Simulation summary

With HSE, we obtain for SrSi7P10 (space group No. 1) a theoretical widest gap in the density of states around EF of 1.329 eV and a theoretical ε(lowest unoccupied) − ε(highest occupied) of 1.329 eV. Experimentally, undoped ZnSe (cubic, F-43m) has a band gap of 2.6 eV. Calculations on substitutional boron on the zinc site in zinc blende ZnSe (1 in every 16 substituted) with HSE yield a theoretical widest gap in the density of states around EF of 2.240 eV and a theoretical ε(lowest unoccupied) − ε(highest occupied) of 0.000 eV. With HSE, we obtain for Cs2PtSSe (space group No. 44) a theoretical widest gap in the density of states around EF of 2.190 eV and a theoretical ε(lowest unoccupied) − ε(highest occupied) of 2.190 eV. Calculations on a neutral Ba vacancy in Ba4SrAu2O8 (space group I4/mmm) (60-atom cell) with SG4 yield a theoretical widest gap in the density of states around EF of 1.600 eV and a theoretical ε(lowest unoccupied) − ε(highest occupied) of 0.000 eV. With GGA-PBEsol, we obtain for As substituting for P in LaH6P3O12 (space group P3) (1 in 9) (remark: doubtful: the cell isn't fully relaxed) a theoretical widest gap in the density of states around EF of 4.322 eV and a theoretical ε(lowest unoccupied) − ε(highest occupied) of 4.322 eV. Calculations on substitutional aluminum on the magnesium site in MgHgTe2 (space group No. 15) (12.5% Al substitution) with HSE yield a theoretical widest gap in the density of states around EF of 1.195 eV and a theoretical ε(lowest unoccupied) − ε(highest occupied) of 0.000 eV. With HSE, we obtain for substitutional gallium on the germanium site in HfGeO4 (space group No. 141) (1 in every 8 substituted) a theoretical widest gap in the density of states around EF of 5.546 eV, a theoretical ε(lowest unoccupied) − ε(highest occupied) of 0.268 eV, a total magnetic moment per cell of 1 μ_B and a largest local magnetic moment (spin contribution) of 0.203 μ_B. Calculations on a neutral oxygen vacancy (site 6 of 8) in Mg3Cd2Zn3O8 (space group No. 156) (64-atom host supercell) with HSE yield a theoretical widest gap in the density of states around EF of 1.075 eV and a theoretical ε(lowest unoccupied) − ε(highest occupied) of 1.075 eV. Calculations on In3GaAl2P6 (space group No. 6) with DD-r²SCANH yield a theoretical widest gap in the density of states around EF of 2.290 eV and a theoretical ε(lowest unoccupied) − ε(highest occupied) of 2.290 eV. Calculations on a neutral Rb interstitial in RbGeSbBr6 (space group P312) (27-atom cell) with WC (remark: doubtful: the cell's symmetry or starting geometry may have kept it from a lower structure) yield a theoretical widest gap in the density of states around EF of 1.803 eV and a theoretical ε(lowest unoccupied) − ε(highest occupied) of 0.304 eV. Calculations on Ga2AlBN4 (space group No. 111) with HSE12s yield a theoretical widest gap in the density of states around EF of 4.504 eV and a theoretical ε(lowest unoccupied) − ε(highest occupied) of 4.504 eV. With mBEEF, we obtain for a neutral indium vacancy (site 2 of 5) in In5Al3As8 (space group No. 8) (32-atom host supercell) (remark: doubtful: the moment doesn't fit the electron count, so bands are partly filled on this k-mesh) a theoretical widest gap in the density of states around EF of 0.568 eV and a theoretical ε(lowest unoccupied) − ε(highest occupied) of 0.000 eV. With HSE, we obtain for substitutional thallium on the cadmium site (site 2 of 4) in Cd4S3Te (space group No. 6) (1 in every 16 substituted) a theoretical widest gap in the density of states around EF of 0.646 eV, a theoretical ε(lowest unoccupied) − ε(highest occupied) of 0.315 eV, a total magnetic moment per cell of 1 μ_B and a largest local magnetic moment (spin contribution) of 0.213 μ_B. With LDA, we obtain for a neutral Ga vacancy (site 2 of 2) in Zn3Ga2Se6 (space group R3) (44-atom cell) (remark: doubtful: the moment doesn't fit the electron count, so bands are partly filled on this k-mesh) a theoretical widest gap in the density of states around EF of 1.139 eV and a theoretical ε(lowest unoccupied) − ε(highest occupied) of 0.000 eV. With DD-r²SCANH, we obtain for a neutral tellurium vacancy (site 1 of 2) in CdZnSeTe (space group No. 24) (32-atom host supercell) a theoretical widest gap in the density of states around EF of 1.876 eV and a theoretical ε(lowest unoccupied) − ε(highest occupied) of 1.876 eV. With N12, we obtain for a neutral selenium vacancy (site 5 of 5) in Cd8S2Se5Te (space group No. 8) (32-atom host supercell) a theoretical widest gap in the density of states around EF of 0.740 eV and a theoretical ε(lowest unoccupied) − ε(highest occupied) of 0.740 eV. Calculations on YLuGe2O7 (space group C2) with DD-RSH-CAM yield a theoretical widest gap in the density of states around EF of 7.710 eV and a theoretical ε(lowest unoccupied) − ε(highest occupied) of 7.710 eV. With r²SCAN, we obtain for the neutral yttrium self-interstitial in Y6ScGaN8 (space group No. 166) (48-atom host supercell) a theoretical widest gap in the density of states around EF of 0.721 eV and a theoretical ε(lowest unoccupied) − ε(highest occupied) of 0.000 eV. Calculations on substitutional potassium on the rubidium site (5-fold site) in Rb2SiS3 (space group No. 12) (1 in every 12 substituted) with HSE yield a theoretical widest gap in the density of states around EF of 3.924 eV and a theoretical ε(lowest unoccupied) − ε(highest occupied) of 3.924 eV. In the lab, undoped AgCl (rock-salt, Fm-3m) shows a band gap of 3.3 eV (indirect). Calculations on substitutional bromine on the chlorine site (site 2 of 3) in AgCl (space group No. 160) (1 in every 12 substituted) with DSH yield a theoretical widest gap in the density of states around EF of 4.300 eV and a theoretical ε(lowest unoccupied) − ε(highest occupied) of 4.300 eV. With r²SCAN, we obtain for BaY2O4 (space group No. 227) a theoretical widest gap in the density of states around EF of 3.895 eV and a theoretical ε(lowest unoccupied) − ε(highest occupied) of 3.895 eV. In the lab, undoped As2Te3 (monoclinic, C2/m) shows a band gap of 1.0 eV (0 K). With HSE, we obtain for substitutional gallium on the arsenic site (6-fold site) in monoclinic As2Te3 (1 in every 12 substituted) a theoretical widest gap in the density of states around EF of 0.555 eV and a theoretical ε(lowest unoccupied) − ε(highest occupied) of 0.555 eV. With HSE, we obtain for Sr2PrSbO6 (space group No. 14) (remark: doubtful) a theoretical widest gap in the density of states around EF of 3.455 eV. Calculations on substitutional tin on the aluminum site (site 1 of 2) in In5Al2P7 (space group No. 1) (1 in every 4 substituted) with HSE yield a theoretical widest gap in the density of states around EF of 1.468 eV and a theoretical ε(lowest unoccupied) − ε(highest occupied) of 0.000 eV.